Simulation summary

With HISS + one-dimensional multiphonon theory with HSE06 coupling, we obtain for W on Si's site in 3C-SiC (F-43m) (net spin 1 μB at charge +1 and 2 μB at charge 0) (remark: other routes probably dominate; such values missed their lab check badly, and real capture can be far faster) a direct multiphonon-emission cross section for conduction-band electron capture at room temperature, q = +1 of 6.5e-20 cm².
With transition-state theory on r²SCAN+rVV10, we obtain for the reaction Ta-N-H* + TiCl4 → Ta-N-TiCl3* + HCl (next cycle's ligand exchange; following N-H* + TaCl5 → N-TaCl4* + HCl and then N-TaCl4* + NH3 → N-TaCl3(NH2)* + HCl and then N-TaCl3(NH2)* + NH3 → N-TaCl2(NH2)2* + HCl and then N-TaCl2(NH2)2* + NH3 → N-TaCl(NH2)3* + HCl and then N-TaCl(NH2)3* + NH3 → N-Ta(NH2)4* + HCl; the grafted Ta is bonded to one NH of the surface) on β-Si3N4(0001) (NH2: 6.0/nm², NH: 6.0/nm²) (cell area 1.50 nm²) (remark: this method missed its lab check on barriers; a higher saddle may lie on the way; the products lie above the transition state; the saddle covers only a later part of the step) a log10 of the rate constant of crossing the barrier in s⁻¹ from the start of the path at 100 °C of -1.4, a log10 of the rate constant of crossing the barrier in s⁻¹ from the start of the path at 200 °C of 1.8, a log10 of the rate constant of crossing the barrier in s⁻¹ from the start of the path at 300 °C of 3.9 and a log10 of the rate constant of crossing the barrier in s⁻¹ from the start of the path at 400 °C of 5.4.
Calculations on (001)-oriented polar orthorhombic Hf0.5Zr0.5O2 (space group Pca2_1) between short-circuited molybdenum-terminated MoN(0001) electrodes (single-domain ordered-alloy film of 8 cation layers, abrupt interfaces, NiAs-type MoN coherently strained to the film, cubic fluorite as the polarization reference) with HSE06 band edges on the r²SCAN+rVV10 line-up (remark: this method missed its lab check; the electrode is strained by up to 8.1%) yield an electron injection barrier at the electrode from which the polarization points away of 1.70 eV, an electron Schottky barrier height with polarization pointing toward the interface of 2.66 eV, a hole barrier height for polarization directed away from the interface of 4.07 eV and a p-type SBH (polarization into the interface) of 3.12 eV.
With DD-PBE0 on HSE06 geometries, we obtain for Cr substituting for Al in sapphire (aluminum oxide) (charge +1, spin 1, about C1 symmetry, nucleus: O with 1 Cr at 1.87 Å and 3 Al at 1.88 to 2.01 Å, 1.87 Å from the atom with the most spin) a ¹⁷O Fermi contact term of 2.47 MHz, an anisotropic part b of the ¹⁷O hyperfine interaction (A∥ = a_iso + 2b) of 2.53 MHz, a ¹⁷O quadrupole coupling constant of -3.01 MHz and a net spin within the atom's Voronoi cell of 0.018 electrons.
Calculations on the reaction NH3(g) → N(surface) + 3/2 H2(g) on N adsorbed on clean Rh(111), coverage 1.3 nm⁻² (0.75 nm² supercell) with r²SCAN+rVV10 (remark: this method missed its lab check; its electronic state is in doubt; r2SCAN+rVV10's magnetism here may be an artefact) yield a mean differential reaction energy over the range from zero to this coverage of 0.40 eV.
Calculations on a free-standing (111) slab, 1.53 nm thick, of Al2Sc (Fd-3m) (atomic layers: 13, termination: Al on Sc (both faces), unrelaxed first interlayer spacing: 1.64 Å, temperature: 300 K, current direction: [1-21]) with PBEsol on rescaled r²SCAN geometries (remark: not checked against measurements) yield a width-normalised Sharvin conductance GSh/W of 7.90 G₀/nm, a ballistic conductance per unit area of 0.402 ×10¹⁵ S/m², a ballistic G/A as a fraction of the bulk value of 0.735 and a conductivity normalised by its bulk value at the same constant τ of 0.639.
With HSE06 on r²SCAN geometries, we obtain for a Ga atom (with a share of the trapped electrons; neighbours O at 1.87, 1.90 and 1.91 Å; nearest metal Ga at 2.54 Å; 1.59 Å from the defect) at an O vacancy with one H 2.2 Å away (charge -1; as H on metal; the missing O was bonded to 2 Ga and 1 Zn; the metals nearest to the vacant site are Ga at 1.6 Å, Ga at 1.6 Å, Zn at 2.1 Å, Ga at 3.2 Å and Zn at 3.4 Å) in a-InGaZnO4 (cooling rate 3 K/ps) (remark: such values missed their lab check; a learned potential made the glass; metals trap two of the electrons, and in HSE06 such forms are almost never as stable as charge +1) a ⁷¹Ga quadrupole coupling C_Q (eQV_zz/h) of -13.7 MHz and an electric field gradient asymmetry parameter of 0.89.
With PBE0-D3(BJ)/SMD//B3LYP-D4, we obtain for the aqueous cleavage of the Si-Si bond of SiH2-Si on an edge of a ten-atom cage cut from silicon and capped with H, as on a (100) face (a cluster model of silicon) by OH⁻ with N(CH3)4⁺ (3 further explicit waters, etchant at 1 mol/L, its parts already together, associative path) (remark: this method missed its lab check; no saddle was found, so a constrained structure stands in for it) a free energy of the Si–Si cleavage transition state TS2 at 25 °C relative to the reactants at infinite separation of 43.4 kJ/mol.
With LAK ΔSCF on r²SCAN geometries, we obtain for an O atom (of a hydroxyl; neighbours In at 2.25 Å (which has 6 O), In at 2.27 Å (6 O), In at 2.28 Å (6 O); H at 0.983 Å; 0.98 Å from the defect) at interstitial H (charge +1; as a hydroxyl; nearest metals In at 2.8 Å, In at 2.9 Å, In at 2.9 Å, In at 3.0 Å and In at 3.0 Å) in amorphous In-Ga-Zn-O (In:Ga:Zn = 10:1:1) (remark: a learned potential made the glass; includes a lasting rearrangement of the glass; without the cell's charged background, about 0.2 eV higher per unit of positive charge) an O 1s binding energy relative to the average for oxygen in the defect-free film of 1.36 eV.
Calculations on a single Au adatom at a B step (with a triangular microfacet) of Hf(0001) with GGA-PBEsol yield an E(step foot) − E(terrace) of -0.305 eV.
With HSE06 (relaxed in HSE06), we obtain for O_i defect in amorphous Ga-Zn oxide, cation ratio Ga:Zn = 2:1 (remark: a learned potential made the glass; not checked against measurements, and a related check on crystals missed) a site-to-site standard deviation of the 0/-2 thermodynamic transition level of 0.19 eV, a site-to-site standard deviation of the 0/-1 thermodynamic transition level of 0.26 eV, a site-to-site standard deviation of the -1/-2 thermodynamic transition level of 0.35 eV, a std. dev. among sites of the 0/-2 transition energy level w.r.t. the VBM of 0.31 eV, a std. dev. among sites of the 0/-1 transition energy level w.r.t. the VBM of 0.40 eV and a std. dev. among sites of the -1/-2 transition energy level w.r.t. the VBM of 0.36 eV.
Calculations on a Ga atom (neighbours O at 1.83, 1.86 and 1.88 Å; H at 1.56 Å; nearest metal Ga at 3.19 Å; 1.56 Å from the defect) at an O vacancy holding one H (charge +1; as H on metal; the missing O was bonded to 3 Ga; nearest metals Ga at 1.7 Å, Ga at 2.3 Å, Ga at 2.5 Å, Ga at 2.9 Å and Ga at 3.3 Å) in a-Ga-Zn-O (cation ratio Ga:Zn = 5:1) with r²SCAN (remark: not checked against measurements; a learned potential made the glass; without the cell's charged background, about 0.2 eV higher per unit of positive charge; with the core hole its sign may differ) yield an initial-state ΔBE(Ga 1s) vs. the Ga mean in the defect-free film of -0.53 eV and an initial-state Ga 1s core-level shift (CLS) from the same atom's binding energy in the pristine structure of 0.06 eV.